| formula | space group | system | theory | remark | result | observed |
|---|---|---|---|---|---|---|
| K$_3$Zn$_2$F$_7$ | No. 139 | - | r²SCAN+D3(BJ)-ATM | - | lowest Γ-point phonon frequency excluding acoustic modes (imaginary reported as negative) 64.71 1/cm; ε$_∞$ (isotropic average) 2.170; isotropically averaged refractive index n(λ → ∞) 1.473; n$_e$ − n$_o$ -0.006 | - |
| Sn$_3$Si$_4$Ge$_2$C$_3$ | No. 8 | - | SevenNet-l3i5 (machine-learned potential) | - | bulk modulus B$_0$ 85 GPa | - |
| Cd2Ge2P3As | C2 | - | r2SCAN | - | heat of formation -0.16 eV atom⁻¹ | - |
| VNO2F6 | Cmmm | at 3 GPa | optPBE-vdW | without LO-TO splitting | top zone-centre optical mode 2424 1/cm | - |
| ScTeBr | No. 12 | - | r²SCAN+D3(BJ) | - | average volume per atom 34.9 Å³/atom | - |
| HfZr2N2 | Immm | - | MS-B86bl | - | heat of formation -1.38 eV atom⁻¹ | - |
| Al$_2$N | No. 166 | - | r²SCAN+D3(BJ) | - | average volume per atom 10.7 Å³/atom | - |
| Be$_2$SnSiAs$_4$ | No. 82 | - | r2SCAN | - | directionally averaged hole effective mass (harmonic mean) 0.204 mₑ | - |
| CsKAgSb | P21/m | -3.6% biaxial strain in the (001) plane | r2SCAN | - | lowest Γ-point phonon frequency excluding acoustic modes (imaginary reported as negative) 38.25 1/cm | - |
| rutile SnO$_2$ | No. 136 | - | r2SCAN | - | lowest Γ-point phonon frequency excluding acoustic modes (imaginary reported as negative) 119.1 1/cm; average lattice thermal conductivity at room temperature 43.74 W/mK; phonon thermal conductivity κ$_{ph}$ in the plane normal to c at room temperature 36.64 W/mK; lattice contribution to the c-axis thermal conductivity at room temperature 57.94 W/mK; average lattice thermal conductivity of the isotopically pure crystal at room temperature 46.27 W/mK | thermal conductivity = 30.3 W/(m K) (ceramic, 311 K, 98% SnO2, bulk density 6.62 g/cm3), thermal conductivity = 55 W/(m K) (rutile, in the basal plane), thermal conductivity = 51.4 W/(m K) (tetragonal, single crystal, along c, 298 K, laser flash) |
| ZrSe2 | R-3m | at 3 GPa | GFN1-xTB (tight binding) | doubtful: it relaxed to a cell whose proportions differ from the given one's by over 8% | average volume per atom 23.3 Å³/atom | - |
| BaScAgTe$_2$Se | No. 63 | - | vdW-DF-cx | doubtful: it includes the strain energy of another functional's geometry | alloy formation enthalpy from the Cmcm parent compounds BaScAgSe$_3$ and BaScAgTe$_3$ 0.360 meV atom⁻¹ | - |
| AlTe | No. 225 | keeping the GaTe lattice | r2SCAN | without LO-TO splitting | top zone-centre optical mode 118 1/cm | - |
| HfTiN2O | I4mm | - | SCAN | - | average volume per atom 15.5 Å³/atom | - |
| Mg$_3$ZnSeTe$_3$ | No. 8 | (100) biaxial strain, ε = -0.75% | PET-OMAD-S (machine-learned potential) | - | lowest Γ-point phonon frequency excluding acoustic modes (imaginary reported as negative) 32.55 1/cm | - |
| Mg$_2$ZnO$_3$ | No. 36 | - | PBEsol | - | heat of formation -2.31 eV atom⁻¹ | - |
| Ga$_3$Al$_2$P$_4$Sb | No. 160 | - | r2SCAN | - | directionally averaged hole effective mass (harmonic mean) 0.222 mₑ | - |
| Na$_2$ScO$_6$Br | No. 148 | - | PBEsol | - | bulk modulus B$_0$ 129 GPa | - |
| Cu$_2$MgGeS$_2$Te$_2$ | No. 42 | - | PBEsol | - | average volume per atom 22.9 Å³/atom | - |
| Y$_4$PdZn | No. 123 | - | PBEsol | - | bulk modulus B$_0$ 58 GPa | - |
| ScMnNi$_4$ | No. 216 | - | PBEsol | - | magnetization M 0.88 μB per atom | - |
| GaBP$_2$ | No. 115 | +1% uniaxial deformation along [001], cell otherwise fixed | r2SCAN | - | mean nearest-neighbour distance 2.120 Å; minimum first-shell distance around Ga 2.302 Å; maximum distance from Ga to its first-shell neighbors 2.302 Å | - |
| Ti$_5$Mo$_3$ | No. 229 | - | PBEsol | - | density of states N(E) averaged over approximately E$_F$ ± 0.2 eV 1.618 states/eV per atom; G$_{Hill}$ 38.14 GPa; E$_{VRH}$ 106.4 GPa; single-crystal elastic constant C11 220.2 GPa; single-crystal elastic constant C12 141.8 GPa; single-crystal elastic constant C44 37.45 GPa | - |
| SrMg$_2$InAl | No. 107 | - | PBEsol | - | single-crystal elastic constant C33 64.18 GPa; single-crystal elastic constant C44 29.66 GPa; direction-averaged ω$_p$ 4.804 eV; Drude ħω_p (ab-plane component) 4.800 eV; ħω_p,c 4.814 eV; direction-averaged ρλ 14.55 10⁻¹⁶ Ω m² | - |
| VAu | P21/m | - | PET-OMAD-S (machine-learned potential) | - | heat of formation -0.02 eV atom⁻¹ | - |
| Sc$_2$MoO$_6$ | No. 121 | - | PET-OMat-S (machine-learned potential) | - | G$_{Hill}$ 53.88 GPa; E$_{VRH}$ 143.5 GPa; single-crystal elastic constant C11 185.1 GPa; single-crystal elastic constant C12 136.3 GPa; single-crystal elastic constant C13 99.46 GPa; single-crystal elastic constant C33 240.2 GPa | - |
| CaMg5P4 | P-3m1 | +1.6% biaxial strain in the (0001) plane | HSE06 | without LO-TO splitting | top zone-centre optical mode 356 1/cm | - |
| HfMnRu$_2$ | No. 123 | - | HSE06 | - | computed energy gap 0.00 eV | - |
| WAl | No. 63 | - | r2SCAN | - | density of states N(E) averaged over approximately E$_F$ ± 0.2 eV 0.555 states/eV per atom; Fermi-surface average of v$_F$ 4.136 10⁵ m/s | - |
| Ge$_3$Si$_2$ | No. 166 | +4.5% (0001) biaxial strain, out-of-plane dimension fixed | Tersoff (force field) | without LO-TO splitting | top zone-centre optical mode 428 1/cm | - |
| TlHgRhI6 | P312 | - | PET-MAD-S 1.6 (machine-learned potential) | - | bulk modulus B$_0$ 14 GPa | - |
| HgZn2S3 | R3m | - | HSE06 | - | computed energy gap 1.85 eV | - |